First-principles data

Calculations on tetragonal CrBaCl$_{4}$ in I4$_{1}$md, tetragonal with PBE yield a largest site-resolved magnetic moment of 3.36 Bohr magnetons, a magnetization of 0.24 T and an energy of the lowest non-ferromagnetic order relative to the ferromagnetic state of 7 meV per magnetic atom.

Calculations on tetragonal CaBa$_{2}$Li$_{2}$ in I4/mmm, tetragonal with r2SCAN yield a largest site-resolved magnetic moment of 0.09 Bohr magnetons, a magnetization of 0.03 T, a spin polarization ratio at the Fermi energy (absolute value) of 12 % and an energy of the lowest non-ferromagnetic order relative to the ferromagnetic state of 3 meV per magnetic atom.